Simulation summary

According to r2SCAN, 2H-AlP ((0001) biaxial strain, ε = -1.6%) has an elastic strain energy of 6.934 meV atom⁻¹ and an average in-plane stress (tensile positive) of -3.466 GPa.
According to OFR2, AsBaPt2 [I-42d] (-1% strain applied along the [110] axis) has an elastic strain energy of 0.319 meV atom⁻¹ and a uniaxial stress σ (positive in tension) of -0.336 GPa.
At the MS-B86bl level, AlGa5N6 [Cmmm] (+2% biaxial strain parallel to (001), zero out-of-plane strain) shows an elastic strain energy of 11.63 meV atom⁻¹ and an average in-plane stress (tensile positive) of 9.014 GPa.
According to CHGNet 0.3.0 (machine-learned potential), double perovskite La2NaO6Ta ((010) biaxial strain, ε = -1.6%) has an elastic strain energy of 2.920 meV atom⁻¹ and an average in-plane stress (tensile positive) of -2.167 GPa.
According to r2SCAN, B3NP2 [Imm2] (+3.6% uniaxial strain along [001], other dimensions held) has an elastic strain energy of 16.38 meV atom⁻¹ and a uniaxial stress σ (positive in tension) of 15.26 GPa.
At the r2SCAN level, Ba2Br2HgO2 [C2/m] (-1.2% strain applied along the [001] axis) shows an elastic strain energy of 0.518 meV atom⁻¹ and a uniaxial stress σ (positive in tension) of -0.522 GPa.
At the EAM (force field) level, CsCl-type AuMg (+2.25% biaxial strain parallel to (001), zero out-of-plane strain) shows an elastic strain energy of 10.65 meV atom⁻¹ and an average in-plane stress (tensile positive) of 3.747 GPa.
According to PET-OMAD-S (machine-learned potential), periclase (MgO) (+0.8% strain applied along the [110] axis) has an elastic strain energy of 0.578 meV atom⁻¹ and a uniaxial stress σ (positive in tension) of 2.456 GPa.
According to LDA, half-Heusler ZrNiGe [F-43m] (-1.5% biaxial strain in the (001) plane) has an elastic strain energy of 7.684 meV atom⁻¹ and an average in-plane stress (tensile positive) of -5.044 GPa.
According to PET-MAD-S 1.6 (machine-learned potential), wurtz-stannite Cu2S4SiZn ((001) biaxial strain, ε = -0.75%) has an elastic strain energy of 1.026 meV atom⁻¹ and an average in-plane stress (tensile positive) of -1.233 GPa.
At the r2SCAN level, Al2GaN3 [I4/mmm] ((001) biaxial strain, ε = +1.6%) shows an elastic strain energy of 5.738 meV atom⁻¹ and an average in-plane stress (tensile positive) of 6.618 GPa.
According to rev-vdW-DF2, 3R-MoS2 (-2.4% biaxial strain parallel to (0001), zero out-of-plane strain) has an elastic strain energy of 18.95 meV atom⁻¹ and an average in-plane stress (tensile positive) of -7.399 GPa.